Calculated properties

Task: estimate the r²SCAN result for a neutral Ir vacancy (next to 8 Ir and 4 Rh) in Ir3Rh intermetallic [P4/mmm] (32-atom supercell).
Answer: density of states within about 0.4 eV of the Fermi level 0.988 states/eV per atom

Task: estimate the r²SCAN result for Cs2HgBr [Cmcm].
Answer: lattice constant a 5.215 Å, lattice constant b 29.86 Å, lattice constant c 5.230 Å, density 4.456 g/cm³, mean distance to the nearest neighbour 3.482 Å and shortest distance between two atoms 3.043 Å

Task: estimate the LDA result for Pb on the Sn site (site 2 of 3) in Ca2RhIr3Sn4 intermetallic [C222] (1 out of 12).
Answer: density of states within about 0.4 eV of the Fermi level 0.513 states/eV per atom

Task: estimate the r²SCAN+rVV10 result for the (100) surface plane of potassium lithium scandium chloride K2LiScCl6 [I4/m] (6.9-Å-thick slab).
Answer: ionization energy 6.74 eV

Q: What does PET-OMat-S (machine-learned potential) give for MnFe2Ni intermetallic [P4mm] (remark: without LO-TO splitting)?
A: The top optical phonon is 267 cm-1.

Task: estimate the HSE06 result for Zn on the Ga site (9-fold site) in YPd6Ga4 intermetallic [P-6m2] (1 out of 12).
Answer: density of states within about 0.4 eV of the Fermi level 0.332 states/eV per atom

Task: estimate the HSE06 result for Cs8K2Cu2O4TeS [I4/mmm].
Answer: density 3.913 g/cm³, mean distance to the nearest neighbour 2.650 Å, lattice constant a 8.462 Å, lattice constant c 17.68 Å, mean distance from Te to its 12 nearest neighbours 3.993 Å and mean distance from S to its 12 nearest neighbours 3.860 Å

Task: estimate the r²SCAN result for the (110) surface plane of Ca2PdAu intermetallic [Fm-3m] (12.5-Å-thick slab).
Answer: mean distance to the nearest neighbour 2.978 Å, distance between the film's outermost nuclei 10.23 Å and shortest distance between two atoms 2.873 Å

Q: What does r²SCAN give for a neutral Na vacancy in CsNa2H2F [Immm] (30-atom supercell)?
A: The mean outward shift of the defect site's first shell of neighbours is 0.233 Å and the largest shift of a host atom is 0.293 Å.

Task: estimate the PBEsol result for the (11-20) surface plane of barium platinum aluminum phosphide Ba2Pt6AlP [R-3m] (9.8-Å-thick slab).
Answer: density of states within about 0.2 eV of the Fermi level 0.572 states/eV per atom

Task: estimate the DD-r²SCANH result for Y on the Sr site in BaSr2AlO4F [I4/mcm] (1 out of 8).
Answer: calculated widest gap near the Fermi level 5.170 eV, calculated gap between filled and empty levels 2.400 eV, net spin moment of the cell 1 μB and largest spin moment on one atom 0.572 μB

Q: What does r²SCAN give for a neutral C interstitial in tantalum chromium carbide Ta5CrC6 [P-1] (36-atom supercell)?
A: The density of states within about 0.4 eV of the Fermi level is 0.282 states/eV per atom, the spin polarisation near the Fermi level is 4.48 %, the net spin moment of the cell is 6.837 μB and the largest spin moment on one atom is 2.395 μB.

Q: What does SevenNet-l3i5 (machine-learned potential) give for Cd2STe [I-42d]?
A: The energy of formation is -0.54 eV/atom.

Q: What does r²SCAN give for a sheet of SnPO3F [P21/c] (2 layers)?
A: The ionization energy is 6.72 eV.

Task: estimate the HISS result for the (101) surface plane of Tl2MnCl2Br4 [I4/mmm] (17.1-Å-thick slab).
Answer: largest spin moment on one atom 3.549 μB

Task: estimate the HSE06 result for HfAu4 intermetallic [Fmmm].
Answer: density of states within about 0.4 eV of the Fermi level 0.311 states/eV per atom

Task: estimate the HSE06 result for a neutral H interstitial in CsKSiH6 [F-43m] (72-atom supercell).
Answer: calculated widest gap near the Fermi level 2.300 eV, calculated gap between filled and empty levels 0.681 eV, net spin moment of the cell 1 μB and largest spin moment on one atom 0.096 μB

Task: estimate the HSE06 result for the (11-20) surface of Sc2InS [R-3m] (3.5 Å film).
Answer: calculated band gap 0.00 eV

Q: What does PET-OMat-S (machine-learned potential) give for Ga substituting for Pt in PtSSe [P-3m1] (1 in 8) (remark: doubtful: it includes the strain energy of another functional's geometry)?
A: The substitution energy is 0.04 eV.

Task: estimate the HSE06 result for the (110) surface plane of Ca5Ag4Zn intermetallic [P4/mmm] (5.2-Å-thick slab).
Answer: work function 2.72 eV

Q: What does HSE06+D3(BJ) give for GeSeTe [Pmm2]?
A: The calculated band gap is 0.00 eV.

Task: estimate the HSE12 result for the (010) surface plane of scandium molybdenum nitride Sc3MoN4 [P2/c] (12.4-Å-thick slab).
Answer: calculated smallest direct gap 0.461 eV

Task: estimate the WC result for the (110) surface plane of RhCoAl2 intermetallic [Fm-3m] (8.2-Å-thick slab).
Answer: work function 4.93 eV

Q: What does optB86b-vdW give for vanadium on the Al site in H-phase Ti2AlC (1 out of 8) (remark: doubtful: it includes the strain energy of another functional's geometry)?
A: The substitution energy is 2.06 eV.

Task: estimate the HSE06 result for the (010) surface of Cd2OS [Cm] (3.9 Å film).
Answer: electron affinity 3.72 eV

Q: What does HSE06 give for Ba substituting for La (site 1 of 3) in La5Y3S8 [R-3m] (1 in 10)?
A: The calculated gap between filled and empty levels is 0.000 eV.

Q: What does HSE06 give for ZnCdHg3S2Te3 [Pm] (remark: doubtful: it includes the strain energy of another functional's geometry)?
A: The energy of mixing from Cd2Hg3S2Te3 and Zn2Hg3S2Te3 in the R3m structure is -0.603 meV/atom.

Q: What does HSEsol give for the (110) surface plane of CsCl-type GdCu (9.7-Å-thick slab)?
A: The net moment is 3.75 μB/atom.

Task: estimate the HSE06 result for Cr on the W site (site 1 of 2) in titanium tungsten silicide TiW4Si10 [I4/mmm] (25% Cr-doped).
Answer: density of states within about 0.4 eV of the Fermi level 0.139 states/eV per atom

Task: estimate the r²SCAN result for Ru on the Ta site in potassium hafnium tantalum oxide K3HfTa2O9 [P-3m1] (1 out of 6).
Answer: lattice constant a 5.702 Å, lattice constant c 6.987 Å, mean distance from the doped site to its 6 nearest neighbours 1.866 Å and change in volume per atom -0.912 %

Task: estimate the LDA result for Se substituting for O (site 2 of 3) in CaMg3C4O12 [R32] (1 in 24) (remark: doubtful: it includes the strain energy of another functional's geometry).
Answer: substitution energy 6.09 eV

Task: estimate the TM result for a neutral B interstitial in Ba2MoO4 [I4/mmm] (35-atom cell).
Answer: density of states within about 0.4 eV of the Fermi level 0.375 states/eV per atom